First-principles data

compound; system; method; remark; ε(+5/+1) − E_VBM(β-Ga2O3) [eV]; ε(+5/0) − E_VBM(β-Ga2O3) [eV]
V_O–N pair near the amorphous Al2O3/β-Ga2O3(-201) heterointerface; z = 0.7 Å into amorphous Al2O3, with z = 0 at interface 2; TASK; "one site in one model; the glass itself may hold the carrier; includes a wider rearrangement of the stack; an unsure charge correction; the same calculation in HSE06 missed its lab check"; 0.98; 0.89